DFT results

With DFT (r2SCAN), we obtain for the F-43m SiGe host with gallium incorporated at 3.7% of the silicon lattice positions (8.7×10²⁰ cm⁻³) (atomically ordered alloy, neutral dopants on a regular lattice, r2SCAN cell of the dopant-free crystal) (remark: not checked against measurements) a difference in Fermi level depth in the valence band (with SOC minus without, undoped host, rigid bands, equal hole count) of 0.055 eV.

With DFT (r2SCAN), we obtain for 3C-SiC:P (F-43m, [P] = 3.0×10²¹ cm⁻³, 6.25% of Si sites) (periodic neutral impurities, r2SCAN lattice of the undoped host) (remark: not checked against measurements) a SOC-induced change in E$_F$ − E$_{CBM}$ (undoped host, rigid-band approximation, same electron concentration) of 0.000 eV.